First-principles data

We ran r²SCAN on r²SCAN+rVV10 geometries on a C atom (bonded to 2 O and C) of intact adsorbed EtCOOH on fluorinated monoclinic HfO2(-111), with 18.3 F per nm² (coverage 0.76 per nm²) (remark: the surface is metastable, as it has a lower form; a bond of the surface opens; less sure, as electrons probably drifted into a level that the hole pulls down) and found that its C Bader charge (core-hole state, incl. hole charge) is 0.50 e and its adsorbate Bader electron gain in the core-hole state (overstates charge transfer) is 0.15. We ran r²SCAN ΔSCF on r²SCAN+rVV10 geometries on a C atom (bonded to H and 3 C; one of 3 alike) of intact adsorbed La(iPrCp)3 on SiO₂(101) (α-cristobalite, single SiOH: 4.9 nm⁻²) (adsorption density 0.61 nm⁻²) (remark: not checked against measurements) and found that its core-level C 1s binding-energy shift (relative to C bonded to H and 3 C in gaseous La(iPrCp)3, a mean over 3 such atoms) is -0.45 eV, its initial-state part of the C 1s shift (relative to C bonded to H and 3 C in gaseous La(iPrCp)3, a mean over 3 such atoms) is 0.07 eV and its final-state (screening) part of the C 1s shift (relative to C bonded to H and 3 C in gaseous La(iPrCp)3, a mean over 3 such atoms) is -0.52 eV. When the recoil ejection of Si from the surface of initially bare β-Si3N4(10-10), then modified (2 N replaced by 3 O: 6.0 per nm²) (kick along the outward normal to the Si atom, which has 4 Si-O bonds to the surface and lies 2.42 Å below the highest atom, 1.32 nm² cell at 0 K) is calculated with PBEsol on r²SCAN geometries (remark: not checked against measurements), the ΔE for removal of neutral Si to infinity (all atoms frozen) is 20.71 eV. We ran r²SCAN-D4//ωB97X-D3(BJ) on the gas-phase dissociative ionization e⁻ + Ir(iPr-amd)(C2H4) → Ir(iPr-amd)⁺ + C2H4 + 2 e⁻ (iPr-amd: N,N'-diisopropylacetamidinato) (remark: not checked against measurements) and found that its 0 K thermochemical limit for the reaction is 8.40 eV. We ran DFT-HSE06 on a regular As-As bond with added 2 H near the interface of Al2O3 on As-terminated In0.5Ga0.5As(001) (1.2 Å into the In0.5Ga0.5As from interface 2, the lower As-terminated (001) face of In0.5Ga0.5As against Al2O3) (remark: one site in one model; includes a wider rearrangement of the stack; not checked against measurements) and found that its total binding energy with respect to 2 isolated H atoms (positive = stable), with the charge state held at +1 is 4.70 eV. We ran spin-polarized r²SCAN+rVV10 on geometries relaxed without spin on a shorted capacitor of polar (Pca21) Hf0.5Zr0.5O2 (001) between N-ended TiN(111) electrodes (8 cation planes thick, ordered alloy, rock-salt TiN strained to fit the film, abrupt single-domain model, polarization counted from cubic fluorite, with 1 O added for each outermost cation at its top interface, at the top electrode) (remark: the same calculation in r2SCAN+rVV10 missed its lab check; an electrode reconstructed; sensitive to spin; includes any change in the interface's bonding) and found that its change in electron Schottky barrier height on polarization reversal (P away from minus toward the electrode) is 1.43 eV. We ran DD-r²SCAN on C on the Al site (C_Al) in alpha-Al₂O₃ (total spin moment of 1 μB in the +2 charge state and 0 μB in the +1 charge state) and found that its ΔQ (+2/+1) is 1.66 amu^½ Å and its largest atomic displacement between the +2 and +1 charge states is 0.18 Å. We ran PBEsol on HSE06 geometries on Ti at an interstitial site (Tiᵢ) in Ge-I (at the measured lattice, charge +1, spin 3/2, about Td symmetry, nucleus: Ge with 4 Ge at 2.44 to 2.52 Å and 1 Ti at 2.88 Å, 2.88 Å from the atom with the most spin, mean of 6 alike) (remark: the isotropic part lacks core polarization) and found that its isotropic hyperfine coupling A_iso of the ⁷³Ge nucleus is 0.15 MHz and its ⁷³Ge dipolar hyperfine constant T (A∥ = a_iso + 2T) is -1.36 MHz. When CF₂ adsorbed at the bare WC(0001) surface terminated by W atoms (undissociated, 1.14 molecules/nm²) is calculated with vdW-DF2 (remark: at best metastable, as a reacted form is lower in r2SCAN+rVV10), the shortest bond length between an C atom of the adsorbate and an W atom of the surface is 2.13 Å. When an F atom (bonded to Mo, and to Zn of the surface; one of 2 alike) of intact adsorbed MoF6 on wurtzite ZnO(10-10) bearing 11.9 F per nm² after fluorination (adsorption density 0.75 nm⁻²) is calculated with HSE06 ΔSCF on r²SCAN+rVV10 geometries (remark: not checked against measurements; the surface is metastable, as it has a lower form; partly dissociated, with a bond stretched by over 18%; at best metastable, as a reacted form is lower; a bond of the surface opens), the chemical shift ΔEb of the fluorine 1s binding energy relative to fluorine bonded to molybdenum in MoF₆ vapour is -1.43 eV. When randomly placed S atoms on Cu sites in Cu (Fm-3m) (5.8 per 100 lattice sites) is calculated with DFT-PBEsol, the typical S–S nearest-neighbor distance is 3.37 Å, the typical dNN(S→Cu) is 2.39 Å and the typical Cu–Cu nearest-neighbor distance is 2.50 Å. When w-AlN with 12.5% of the cation sites occupied by Mg and 12.5% by Hf (dopants in fully substituted c-axis columns) (zero stress, Al₃₆Mg₆Hf₆N₄₈ supercell, homogeneous polarization switching via the layered hexagonal phase) is calculated with DFT-r2SCAN (remark: not checked against measurements), the energy barrier for polarization reversal is 153.7 meV per formula unit, the energy of the switched state relative to the initial state, with the dopant sites unchanged is 4.5 meV per formula unit and the Psp (half the switching charge along c) is 115.6 μC/cm². When the gas-phase reaction Rh(iPr-amd)(chd) + NH3 → Rh(NH2)(chd) + HiPr-amd (chd: 1,3-cyclohexadiene, iPr-amd: N,N'-diisopropylacetamidinato) is calculated with transition-state theory on r²SCAN-D4//PBE0-D3(BJ) (remark: not checked against measurements; the saddle lies below the separated products; the barrier from the reactants' complex may be much higher), the log10(k_obs/s⁻¹) under pseudo-first-order conditions, 100 Pa co-reactant, 200 °C is -1.8, the log10(k_obs/s⁻¹) under pseudo-first-order conditions, 100 Pa co-reactant, 300 °C is 0.3 and the log10(k_obs/s⁻¹) under pseudo-first-order conditions, 100 Pa co-reactant, 400 °C is 1.7. We ran DD-PBE0 on HSE06 geometries on Pt at an interstitial site (Ptᵢ) in 4H-SiC (#186) (4H polytype, charge -1, spin 1/2, about C1 symmetry, nucleus: Si with 4 C at 1.84 to 1.89 Å, 2.98 Å from the atom with the most spin) and found that its local spin population from Voronoi analysis is 0.015 electrons. When the polar Pca2₁ phase of HfO₂ with 6.25 cat.% Sc and H on 3.12% of anion sites (relaxed lattice parameters and positions (zero stress), one Hf₃₀Sc₂O₆₂H₂ SQS, no configurational averaging) is calculated with r²SCAN+rVV10, the effective number of nearest neighbors of H is 3.0 and the average bond length of H is 2.174 Å. When the oxidation of the Si-Si bond in the SiF₃-SiF₃ cluster (a model for silicon) by H₂O₂ in aqueous medium (stepwise oxidative pathway, 1 M etchant, 3 added explicit waters) is calculated with PBE0-D3(BJ)/SMD//B3LYP-D4 (remark: this method missed its lab check; no saddle was found, so a constrained structure stands in for it), the G(TS6, Si-O breaking) − G(separated reactants) at 25 °C is 7.0 kJ mol⁻¹. When the reaction Si-H* + Mg(EtCp)2 → Si-Mg(EtCp)* + EtCpH (ligand exchange on a hydrogen-ended surface) on Si(100)-2×1 slab with the dangling bond of every dimer atom saturated by one H (calculated in a cell of 1.18 square nanometers) is calculated with transition-state theory on rev-vdW-DF2//r²SCAN+rVV10 (remark: not checked against measurements), the base-10 log of the elementary-step rate constant, in s⁻¹, from the adsorbed initial state at 100 °C is -2.7, the base-10 log of the elementary-step rate constant, in s⁻¹, from the adsorbed initial state at 200 °C is 0.6, the base-10 log of the elementary-step rate constant, in s⁻¹, from the adsorbed initial state at 300 °C is 2.7 and the base-10 log of the elementary-step rate constant, in s⁻¹, from the adsorbed initial state at 400 °C is 4.2. We ran r²SCAN+rVV10 on a single sulfur adatom on a bare TiC(100) surface and found that its nearest C neighbor distance at the minimum-energy binding site is 1.75 Å, its height h at the preferred adsorption site, above the top atom of the clean surface is 1.62 Å, its QTAIM (Bader) charge at the minimum-energy site is -0.45 e and its abs(μ_spin) on the adatom (Hirshfeld, lowest site) is 0.00 μB. When an In atom (with a share of the trapped electrons; neighbours O at 2.16, 2.20, 2.21 and 2.39 Å; nearest metal Zn at 2.83 Å; 1.82 Å from the defect) at an O vacancy with one H 2.4 Å away (charge -1; as H on metal; the missing O was bonded to 2 In and 2 Zn; the metals nearest to the vacant site are In at 1.8 Å, Zn at 2.2 Å, In at 2.4 Å, Zn at 2.4 Å and Zn at 3.5 Å) in amorphous In-Zn oxide (In:Zn = 1:2) is calculated with HSE06 on r²SCAN geometries (remark: such values missed their lab check, which had only other elements; a learned potential made the glass; it may ionize in a larger cell; metals trap two of the electrons, and in HSE06 such forms are almost never as stable as charge +1), the ¹¹⁵In NMR quadrupolar coupling parameter C_Q is 272 MHz and the η (EFG) is 0.37. When one N2 molecule in amorphous Hf2Si2O5N2 is calculated with PBE0-D3(BJ) on r²SCAN+rVV10 geometries (remark: not checked against measurements; a learned potential made the glass), the E(host + gas) − E(host) − E(free gas) at the most stable site (median of 5 cells) is 0.14 eV. We ran LAK on r²SCAN geometries on an O atom (bonded to 4 In; 3.65 Å from the defect) at an O vacancy (charge 0; the missing O was bonded to 2 In and 2 Ga; nearest metals Ga at 1.6 Å, In at 2.1 Å, Ga at 2.2 Å, In at 2.4 Å and Ga at 3.4 Å) in indium gallium oxide (amorphous, 2 In per 1 Ga) (remark: such values missed their lab check; a learned potential made the glass; the structure isn't a minimum in HSE06; the sign means little, as η is near 1) and found that its ¹⁷O quadrupole coupling C_Q (eQV_zz/h) is -2.28 MHz. We ran rev-vdW-DF2 on the band of the antisymmetric deformation of CH3 bonded to C (4 modes per cell) at the reacting site after the step ZnEt2 → ZnEt* + Et* on pristine Ru(0001) (cell covering 1.0 square nanometres) (remark: such values missed their lab check in r2SCAN+rVV10; the product may have lower forms) and found that its intensity-weighted harmonic frequency ΣI_iω_i/ΣI_i is 1424 cm⁻¹. When CdSe (#216) (under uniaxial tension along [100], all other stress components relaxed) is calculated with DFT-r2SCAN (remark: not checked against measurements; in r2SCAN an instability sets in before the peak), the critical engineering strain εc at peak tensile stress is 47.5 %. When W on Bi's site in rhombohedral Bi2Te3 (R-3m) is calculated with DFT-HSE06, the shortest W–Te bond length, q = +3 is 2.59 Å, the off-centre displacement of the W atom at charge +3 is 0.06 Å, the shortest W–Te bond length, q = +1 is 2.74 Å, the off-centre displacement of the W atom at charge +1 is 0.22 Å, the shortest W–Te bond length, q = 0 is 2.80 Å and the off-centre displacement of the W atom at charge 0 is 0.27 Å.